Calculated properties

amorphous SiO2 with 4.1 F per nm², ligand transfer F* + Zn(CH3)2 → CH3* + ZnF(CH3), which hands CH3 to a top Si atom (originally bonded to 3 O and 1 F), 1.45 nm² cell by ωB97M-V//r2SCAN+rVV10 (remark: r2SCAN+rVV10 missed its lab check on barriers; one patch of a glass that a learned potential made; the surface is metastable, as it has a lower form) => activation barrier (from the adsorbed state) 1.54 eV, transition-state energy (relative to the separated reactants) 1.14 eV, reverse barrier (from the adsorbed products) 1.31 eV, overall barrier (largest rise from any state to a later one, desorption included) 1.54 eV
monoclinic HfO<sub>2</sub>(-111) bearing 2.3 terminal OH and 2.3 bridging OH per nm² (hydroxylated), reaction O-H* + SnCl4 → O-SnCl3* + HCl (first ligand exchange), 1.31 nm² cell by HSE06-D3(BJ)//r2SCAN+rVV10 (remark: r2SCAN+rVV10 missed its lab check on barriers; a lower path may exist) => activation barrier (from the adsorbed state) 1.17 eV, transition-state energy (relative to the separated reactants) -1.00 eV, reverse barrier (from an intermediate) 1.44 eV, overall barrier (largest rise from any state to a later one, desorption included) 1.48 eV
fluorinated α-Al<sub>2</sub>O<sub>3</sub>(0001) with 15.3×10¹⁴ F/cm², ligand transfer F* + BI3 → I* + BFI2, which hands I to a top Al atom (originally bonded to 3 O and 3 F), 1.37 nm² cell by r2SCAN+rVV10 (remark: this method missed its lab check on barriers; a surface atom is also pulled from its site) => activation barrier (from the adsorbed state) 2.91 eV, transition-state energy (relative to the separated reactants) 2.51 eV, reverse barrier (from the adsorbed products) 0.81 eV, overall barrier (largest rise from any state to a later one, desorption included) 2.91 eV
Ge(100)-2×1 covered by OH and H (one each per dimer), same-side OH arrangement along the dimer row, reaction O-H* + SiH2Cl2 → O-SiH2Cl* + HCl (first ligand exchange), 1.28 nm² cell by RPBE//r2SCAN+rVV10 (remark: r2SCAN+rVV10 missed its lab check on barriers) => activation barrier (largest rise from a minimum to a saddle) 0.46 eV, transition-state energy (relative to the separated reactants) 0.71 eV, reverse barrier (largest rise from a minimum to a saddle) 0.42 eV, overall barrier (largest rise from any state to a later one, desorption included) 0.71 eV
Si(111), with one H on each top Si atom, etch step (*Si)2SiI2 + I(g) → (*Si)SiI3 + *Si• (I• breaking the Si-Si back bond; once the site has reacted with 1 HI), 1.15 nm² cell by RPBE//r2SCAN+rVV10 (remark: r2SCAN+rVV10 missed its lab check on barriers; a barrierless path may exist; a lower path may exist; its electronic state is in doubt; semilocal DFT tends to lower or remove radicals' barriers; the path was followed in a higher electronic state) => activation barrier (from the adsorbed state) 0.79 eV, reverse barrier 0.60 eV
amorphous-phase HfSiO<sub>4</sub>, reaction Si-O + NH3 → Si-NH2 + H-O of one molecule with one Si-O bond, at one 1.59 Å bond picked as typical, with the attacked Si bonded to 4 O, and the leaving O to 1 Si and 1 Hf at an angle of 157° to the bond by r2SCAN+rVV10 (remark: barely checked against measurements; a learned potential made the glass; other bonds change too; probably about 0.2 eV too low, to judge by coupled cluster on molecules; the search is unsure in glasses with a metal; includes the molecule's move from another atom, where it may react more easily; the attacked bond doesn't fully break; a higher saddle may lie on the way) => activation barrier (from the molecule's lowest state beside the bond) 3.29 eV
β-phase Si<sub>3</sub>N<sub>4</sub>(0001) with mixed surface termination, 6.0 NH<sub>2</sub> plus 6.0 NH per nm², etch step (*N)2(*NH)SiF + HCl(g) → (*N)(*NH)SiClF + *NH (HCl breaking the Si-N back bond (to *N)), 1.50 nm² cell by RPBE//r2SCAN+rVV10 (remark: r2SCAN+rVV10 missed its lab check on barriers; a higher saddle may lie on the way; the saddle covers only a later part of the step) => activation barrier (from the adsorbed state) 2.60 eV, transition-state energy (relative to the separated reactants) 2.08 eV
TiN(111) surface with every next-layer N site taken by O and H bound to one O in three, reaction O-H* + ZnEt2 → O-ZnEt* + C2H6 (first ligand exchange), 0.93 nm² cell by RPBE//r2SCAN+rVV10 (remark: r2SCAN+rVV10 missed its lab check on barriers) => activation barrier (from the adsorbed state) 0.32 eV, transition-state energy (relative to the separated reactants) 0.67 eV, reverse barrier (from the adsorbed products) 1.61 eV, overall barrier (largest rise from any state to a later one, desorption included) 0.67 eV
clean InAs(001) with the β2(2×4) reconstruction, reaction Si2H6(g) → SiH3* + SiH3* (dissociative adsorption; SiH3 goes to the In atom and SiH3 to the As atom) at a threefold atom at the trench's edge and the dimer atom that it bears (bare In and bare As), 2.96 nm² cell by rev-vdW-DF2//r2SCAN+rVV10 (remark: r2SCAN+rVV10 missed its lab check on barriers) => activation barrier (from the adsorbed state) 1.46 eV, transition-state energy (relative to the separated reactants) 1.00 eV, overall barrier (largest rise from any state to a later one) 1.46 eV
ZnF<sub>2</sub> (110) with one ZnF<sub>2</sub> unit added, ligand transfer F* + Sn(acac)2 → acac* + SnF(acac), which hands acac to the added Zn atom (originally bonded to 5 F), 1.65 nm² cell by ωB97M-V//r2SCAN+rVV10 (remark: r2SCAN+rVV10 missed its lab check on barriers; a higher saddle may lie on the way; a lower path may exist; the saddle covers only a later part of the step) => activation barrier (from the start of the path) 0.85 eV, transition-state energy (relative to the separated reactants) -1.29 eV
clean GaAs(001)-β2(2×4), reaction Sb(CH3)3(g) → Sb(CH3)2* + CH3* (dissociative adsorption; Sb(CH3)2 goes to the As atom and CH3 to the Ga atom) at a threefold atom at the trench's edge and the dimer atom that it bears (bare Ga and bare As), 2.55 nm² cell by HSE06-D3(BJ)//r2SCAN+rVV10 (remark: r2SCAN+rVV10 missed its lab check on barriers; a higher saddle may lie on the way; a lower path may exist) => activation barrier (from the adsorbed state) 1.94 eV, transition-state energy (relative to the separated reactants) 0.40 eV, reverse barrier 2.09 eV